| crystal | space group | functional | shear modulus [GPa] | Young's modulus [GPa] |
|---|---|---|---|---|
| B1 Ca3 O3 P1 | P63/mmc | r²SCAN+rVV10 | 50 | 123 |
| Mn1 O4 Sb1 | P21/c | r²SCAN | 92 | 240 |
| MgB4 (magnesium tetraboride) | Pnma | r²SCAN+rVV10 | 119 | 289 |
| Mo1 Na3 O4 | Pmn21 | r²SCAN+U | 14 | 37 |
| Ge1 Sc1 Tb1 | I4/mmm | PBEsol | 47 | 116 |
| Ge4 Rh6 Zr1 | P-6m2 | r²SCAN | 77 | 205 |
| C14 TiCr2 | P63/mmc | r²SCAN | 74 | 200 |
| Cu2 Si1 Te3 | Cmc21 | r²SCAN+rVV10 | 29 | 74 |
| ordered Sc0.5Al0.5N | Pna21 | r²SCAN | 67 | 178 |
| Zr4AlN2 | Cmcm | r²SCAN | 100 | 250 |
| As3 Bi4 Se1 | Pm | r²SCAN+rVV10 | 17 | 45 |
| Mg(OH)F (magnesium hydroxyfluoride) | Pnma | r²SCAN | 50 | 122 |
| Sr1 Zn5 | P6/mmm | r²SCAN | 37 | 93 |
| C1 Ga3 N3 Si1 | Pmn21 | r²SCAN | 133 | 328 |
| Hf1 N4 Y3 | Cmmm | r²SCAN | 147 | 353 |
| Cr1 F4 Na2 | P21/c | r²SCAN+U | 24 | 61 |
| Ta3 W5 | Im-3m | r²SCAN | 103 | 274 |
| ordered Ga0.2Al0.8Sb | I-4 | r²SCAN | 33 | 82 |
| BaSrZrNbO6 | P4mm | r²SCAN | 93 | 236 |
| Hg2 P4 Pb1 Si1 | I-4 | r²SCAN | 33 | 85 |
| Pd4 Se1 | P-421c | r²SCAN | 39 | 108 |
| In4SnS8 (stannum indium sulfide) | R3m | r²SCAN+rVV10 | 23 | 61 |
| half-Heusler TiPdSn | - | r²SCAN | 53 | 141 |
| S2 Sn1 Ta1 | P63/mmc | PBEsol | 31 | 83 |